Calculated properties

[DFT-PBEsol] ZrHfTi2O8 (P2) (remark: doubtful: it includes the strain energy of another functional's geometry): mixing enthalpy with respect to C222 ZrTi3O8 and C222 ZrHf3O8 = 9.369 meV atom⁻¹
[hybrid DFT (HSE06)] ZrHf2TiO8 (C222) (remark: doubtful: it includes the strain energy of another functional's geometry): mixing enthalpy with respect to C222 ZrTi3O8 and C222 ZrHf3O8 = 11.39 meV atom⁻¹